DFT results

When the reaction O-Hf(NEt2)3* → O-Hf(NHEt)(NEt2)2* + CH2=CH2 (alkene elimination; following O-H* + Hf(NEt2)4 → O-Hf(NEt2)3* + HNEt2; the grafted Hf is bonded to one O and one OH of the surface) on silanol-terminated SiO$_2$(101) in the α-cristobalite structure, α$_{OH}$ = 4.9 OH/nm² (single silanols only) (lateral cell area of 1.63 nm²) is calculated with transition-state theory on ωB97M-V//r2SCAN+rVV10 (remark: not checked against measurements), the log10 of the rate coefficient in s⁻¹ for the barrier crossing out of an intermediate at 100 °C is -23.6, the log10 of the rate coefficient in s⁻¹ for the barrier crossing out of an intermediate at 200 °C is -15.8, the log10 of the rate coefficient in s⁻¹ for the barrier crossing out of an intermediate at 300 °C is -10.7 and the log10 of the rate coefficient in s⁻¹ for the barrier crossing out of an intermediate at 400 °C is -7.1.
We ran transition-state theory on r2SCAN+rVV10 on the reaction Cl* + H* → HCl(g) (recombinative desorption) at neighbouring atoms of two dimers in one row (Si-Cl and Si-H) on H-covered silicon (001) surface with 2×1 periodicity, apart from the reaction site, containing one Ge atom in the nearest like top-layer site not bonded to the reaction site (lateral cell area of 2.36 nm²) (remark: this method missed its lab check on barriers; a lower path may exist; the saddle may be that of another motion) and found that its decadic logarithm of the kinetic constant for passing over the barrier, k in s⁻¹, at 400 °C is -9.0, its decadic logarithm of the kinetic constant for passing over the barrier, k in s⁻¹, at 600 °C is -3.5, its decadic logarithm of the kinetic constant for passing over the barrier, k in s⁻¹, at 800 °C is -0.1 and its decadic logarithm of the kinetic constant for passing over the barrier, k in s⁻¹, at 1000 °C is 2.3.
We ran transition-state theory on r2SCAN+rVV10 on the reaction H* + H* → H2(g) (recombinative desorption) with one atom from each of two neighbouring top atoms that aren't dimerised (SiH-H and SiH-H) on H-passivated Si(001)-(2×1) (lateral cell area of 2.36 nm²) (remark: this method missed its lab check on barriers; a lower path may exist) and found that its decadic logarithm of the kinetic constant for passing over the barrier, k in s⁻¹, at 400 °C is -6.4, its decadic logarithm of the kinetic constant for passing over the barrier, k in s⁻¹, at 600 °C is -1.9, its decadic logarithm of the kinetic constant for passing over the barrier, k in s⁻¹, at 800 °C is 1.0 and its decadic logarithm of the kinetic constant for passing over the barrier, k in s⁻¹, at 1000 °C is 3.0.
We ran transition-state theory on rev-vdW-DF2//r2SCAN+rVV10 on the reaction PH2* → PH* + H* (decomposition of an adsorbed fragment; the group's H moves to a surface C atom that is two bonds from its site) at two neighbouring atoms of a step's edge (C-PH2 and bare C) on otherwise H-covered 4H-SiC(0001) with bilayer steps (2.62 nm² cell) (remark: r2SCAN+rVV10 missed its lab check on barriers) and found that its log10 k (s⁻¹) for barrier crossing from the initial state of the path, 1100 °C is 11.6, its log10 k (s⁻¹) for barrier crossing from the initial state of the path, 1350 °C is 11.8 and its log10 k (s⁻¹) for barrier crossing from the initial state of the path, 1600 °C is 12.0.